According to r²SCAN ΔSCF on r²SCAN+rVV10 geometries, a C atom (in C14H17Ru; bonded to H, 2 C and Ru, and to Ir of the surface) of the adsorbed product of the step Ru(EtCp)2 → C14H17Ru* + H* (Ru(EtCp)2 dissociates at a C-H bond of an ethyl's CH3) on bare Ir(111) slab (adsorption density 0.98 nm⁻²) (remark: not checked against measurements; the product may have lower forms) has a core-level C 1s binding-energy shift (relative to C bonded to H, 2 C and Ru in gaseous Ru(EtCp)2, the lower in binding energy of 2 such, after adding the adsorbate-free surface's work function) of 0.29 eV, an initial-state part of the C 1s shift (relative to C bonded to H, 2 C and Ru in gaseous Ru(EtCp)2, the lower in binding energy of 2 such, after adding the adsorbate-free surface's work function) of 2.36 eV and a final-state (screening) part of the C 1s shift (relative to C bonded to H, 2 C and Ru in gaseous Ru(EtCp)2, the lower in binding energy of 2 such, after adding the adsorbate-free surface's work function) of -2.07 eV. According to r²SCAN ΔSCF on r²SCAN+rVV10 geometries, a C atom (in C6H5S; bonded to H and 2 C; one of 5 alike) of reacted PhSH (split into C6H5S (on Zr) and H (on O)) on hydroxylated (-111) surface of monoclinic ZrO2 with 4.5 bridging OH groups per nm² (adsorption density 0.75 nm⁻²) (remark: not checked against measurements; other products may be lower) has a core-level C 1s binding-energy shift (relative to C bonded to H and 2 C in gaseous PhSH, a mean over 5 such atoms) of -1.39 eV, an initial-state part of the C 1s shift (relative to C bonded to H and 2 C in gaseous PhSH, a mean over 5 such atoms) of -0.14 eV and a final-state (screening) part of the C 1s shift (relative to C bonded to H and 2 C in gaseous PhSH, a mean over 5 such atoms) of -1.25 eV. According to r²SCAN ΔSCF on r²SCAN+rVV10 geometries, a C atom (bonded to 2 H, and to O and Al of the surface) of intact adsorbed CH2 on bare α-Al2O3(0001) (coverage 0.73 per nm²) (remark: not checked against measurements) has a core-level C 1s binding-energy shift (relative to C bonded to 4 H in gaseous CH4) of -1.11 eV, an initial-state part of the C 1s shift (relative to C bonded to 4 H in gaseous CH4) of 0.98 eV and a final-state (screening) part of the C 1s shift (relative to C bonded to 4 H in gaseous CH4) of -2.09 eV. At the PBEsol ΔSCF on r²SCAN+rVV10 geometries level, a C atom (in C4H10Al; bonded to 2 H, C and Al; C-C 1.54 Å, C-Al 1.97 Å) of reacted AlEt3 (split into C4H10Al (on O) and C2H5 (on Zn)) on hydroxylated wurtzite ZnO(0001) surface with 5.6 OH per nm² in bridge sites (adsorption density 0.92 nm⁻²) (remark: not checked against measurements; the slab has an unscreened polarization field; other products may be lower) shows a core-level C 1s binding-energy shift (relative to C bonded to 2 H, C and Al in gaseous AlEt3) of -2.59 eV. According to r²SCAN ΔSCF, a nickel interstitial defect in 4H-carborundum (space group No. 186) (4H polytype, charge 0, atom: C with 4 Si at 1.82 to 1.97 Å and 1 Ni at 1.98 Å, 2.0 Å from the defect) (remark: such values missed their lab check) has a core-level C 1s binding-energy shift (relative to the same site in the perfect crystal) of 0.26 eV, a core-level C 1s binding-energy shift (relative to the mean over C's sites in the perfect crystal) of 0.28 eV, an initial-state part of the C 1s shift (relative to the same site in the perfect crystal) of 0.44 eV and a final-state (screening) part of the C 1s shift (relative to the same site in the perfect crystal) of -0.18 eV. At the HSE06 ΔSCF on r²SCAN+rVV10 geometries level, a C atom (in C2H6Ga; bonded to 3 H and Ga; one of 2 alike) of the adsorbed product of the step O-H* + GaMe3 → O-GaMe2* + CH4 on Ge(100)(2×1) with 0.5 ML OH and 0.5 ML H paired on each dimer, with OH confined to one side of the row (adsorption density 0.78 nm⁻²) (remark: not checked against measurements; the product may have lower forms) shows a core-level C 1s binding-energy shift (relative to C bonded to 3 H and Ga in gaseous GaMe3) of -1.25 eV. According to r²SCAN ΔSCF on r²SCAN+rVV10 geometries, a C atom (bonded to 3 H and Si; one of 3 alike) of intact adsorbed SiMe3F on amorphous HfO2 with 6.7 OH per nm² (coverage 0.84 per nm²) (remark: not checked against measurements; one small patch, and a learned potential made the glass) has a core-level C 1s binding-energy shift (relative to C bonded to 3 H and Si in gaseous SiMe3F) of -0.83 eV, an initial-state part of the C 1s shift (relative to C bonded to 3 H and Si in gaseous SiMe3F) of 0.29 eV and a final-state (screening) part of the C 1s shift (relative to C bonded to 3 H and Si in gaseous SiMe3F) of -1.12 eV. At the PBEsol ΔSCF on r²SCAN+rVV10 geometries level, a C atom (in CH6AlN2; bonded to 3 H and Al) of the adsorbed product of the step O-AlMe2* + N2H4 → O-AlMe(NHNH2)* + CH4 (earlier: AlMe3 monomer binds at O-H and loses Me as CH4) on α-cristobalite SiO2(101) with 4.9 Q³ silanols/nm² (adsorption density 0.61 nm⁻²) (remark: not checked against measurements; the product may have lower forms) shows a core-level C 1s binding-energy shift (relative to C bonded to 3 H and Al in gaseous AlMe3) of -0.14 eV. At the HSE06 ΔSCF on r²SCAN+rVV10 geometries level, a C atom (bonded to H and 2 C; one of 2 alike) of intact adsorbed benzotriazole on bare Si(100) slab with p(2×2) dimer buckling (adsorption density 0.85 nm⁻²) (remark: not checked against measurements; less sure, as electrons probably drifted into a level that the hole pulls down) shows a core-level C 1s binding-energy shift (relative to C bonded to H and 2 C in gaseous benzotriazole, a mean over 2 such atoms) of -0.51 eV. According to HSE06 ΔSCF on r²SCAN+rVV10 geometries, a C atom (in a molecule with no bond to the surface; bonded to H, 2 C and Zr; one of 5 alike) of intact adsorbed ZrCp(NMe2)3 on β-Si3N4 (0001) facet functionalized with NH2 at 6.0/nm² and NH at 6.0/nm² (adsorption density 0.67 nm⁻²) (remark: not checked against measurements) has a core-level C 1s binding-energy shift (relative to C bonded to H, 2 C and Zr in gaseous ZrCp(NMe2)3) of -0.55 eV. At the RPBE ΔSCF on r²SCAN+rVV10 geometries level, a C atom (in C5H7O2; bonded to 3 H and C; one of 2 alike) of reacted acetylacetone (enol) (split into C5H7O2 (on Mo) and H (on Mo)) on O-covered Mo(110) (0.50 ML, threefold sites, 2×1) (adsorption density 0.89 nm⁻²) (remark: not checked against measurements; other products may be lower) shows a core-level C 1s binding-energy shift (relative to C bonded to 3 H and C in gaseous Hacac, a mean over 2 such atoms, after adding the adsorbate-free surface's work function) of -0.86 eV. According to r²SCAN ΔSCF on r²SCAN+rVV10 geometries, a C atom (in C2H6N; bonded to 3 H and N; one of 2 alike) of reacted Ta(NMe2)5 (split into C8H24N4Ta (on Ru) and C2H6N (on Ru)) on bare Ru(0001) slab (adsorption density 0.99 nm⁻²) (remark: not checked against measurements; other products may be lower) has a core-level C 1s binding-energy shift (relative to C bonded to 3 H and N in gaseous Ta(NMe2)5, after adding the adsorbate-free surface's work function) of -0.27 eV.